Simulation summary

| formula | symmetry | case | theory | remark | result |
|---|---|---|---|---|---|
| Cu3CrTe4 | P-43m | (111) surface | r2SCAN meta-GGA | on the Cr side of (111), O next to Cr, H to Te | energy barrier for dissociating gaseous H2O on the surface (r²SCAN) 0.01 eV; H2O dissociation barrier relative to the adsorbed molecule at the r2SCAN level 0.82 eV; r2SCAN transition-state energy for H2O dissociation 0.01 eV; adsorption energy ΔE_ads of H2O dissociated into neighboring fragments, calculated with r2SCAN -0.38 eV |
| Zn2HgMgS4 | I-42m | - | r2SCAN meta-GGA | - | ρ 4.62 g/cc; energy relative to competing phases 30 meV atom⁻¹; cohesive energy per atom 3.04 eV atom⁻¹ |
| Al4Co3(01-12) surface | R-3m | - | r2SCAN meta-GGA | - | surface energy 2.07 J/m² |
| ZnBaGeS4 | I222 | - | DD-r2SCANH with spin-orbit coupling | - | difference between the lowest direct and fundamental band gaps (E_dir − Eg) in DD-r2SCANH 0.35 eV |
| In3Te2Se2 | C2/m | - | r2SCAN+rVV10 | - | V/N 27.8 Å^3/atom |
| GaY6Te3S2 | C2/m | - | r2SCAN+rVV10 | - | bulk elastic modulus 73 GPa |
| NiCr2O4 (nickel chromite) | I41md | neutral chromium vacancy (V_Cr) | r2SCAN meta-GGA | - | change in total supercell magnetisation on introducing a vacancy 2 Bohr magnetons |
| LaMo6Se8 | R-3 | (11-20) surface | the study of adsorption in HSE06 (starting from r2SCAN's structures) | - | adsorption energy E_ads of H at the HSE06 level -0.02 eV |
| cinnabar-type HgSe | P3221 | As on Se's site | r2SCAN+rVV10, against HSE06's band edges | - | trap depth of the deepest defect level, relative to the nearest band edge 0.48 eV; donor ionisation energy (EC − ED) 0.94 eV; EA − EV 0.48 eV; defect capture barrier Eb (classical) 0.49 eV; peak position of the acceptor luminescence band 0.73 eV |
| CoZr3P2 | Pnma | - | r2SCAN meta-GGA | - | formation energy -1.18 eV atom⁻¹ |
| anti-K2NiF4-type Ca4As2O | - | - | an optimally tuned hybrid with spin-orbit coupling | - | computed bandgap energy 2.25 eV |
| GaIrCe | Pnma | neutral gallium vacancy (V_Ga) | r2SCAN meta-GGA | - | change in total supercell magnetisation on introducing a vacancy -1.16 Bohr magnetons |
| ZnTa2O6 (zinc tantalate) | P42/mnm | - | r2SCAN meta-GGA | - | net magnetic moment μ 0.00 μB per atom |
| PtScY2 | Pnma | - | r2SCAN meta-GGA | - | V/N 25.8 Å^3/atom |
| Al4W11(010) surface | P-1 | - | r2SCAN meta-GGA | - | surface energy 2.97 J/m² |
| Zn4ZrMg3 | P4/mmm | - | r2SCAN meta-GGA | - | net magnetic moment μ 0.00 μB per atom |
| Ce4AsS3 | I4/mmm | face: (0 0 1) | DFT (PBEsol) | - | average surface energy of the equilibrium crystal shape 0.83 J/m²; equilibrium morphology flatness 1; elongation of the Wulff shape 1.02; E_f of a 5 nm nanoparticle -1.722 eV atom⁻¹; relative area of the {001} form in the equilibrium morphology 32.9 % |
| Sb5Se5S2(10-1) surface | P1 | - | r2SCAN meta-GGA | - | surface energy 0.18 J/m² |
| tetragonal yttrium pyrogermanate(001) surface | - | - | r2SCAN meta-GGA | - | ionization potential 5.96 eV |
| GaIrEr(210) surface | Pnma | - | r2SCAN meta-GGA | - | work function φ 3.76 eV |
| NiSnB2O6 | R-3 | - | HSE06 hybrid DFT | - | computed bandgap energy 5.29 eV |
| ZnInAsTe | R3m | (11-20) surface | HSE06, as a correction to r2SCAN+rVV10 | - | ionisation energy (IE) of the most stable crystal face calculated with HSE06 5.39 eV; electron affinity χ calculated with HSE06 4.25 eV |
| Ni2Y(100) surface | Fd-3m | ISPIN = 1 | r2SCAN meta-GGA | - | work function φ 3.23 eV |
| Nb2BiO6 | C2/m | - | r2SCAN meta-GGA | - | rigidity modulus 52 GPa; Young's modulus (Y) 136 GPa |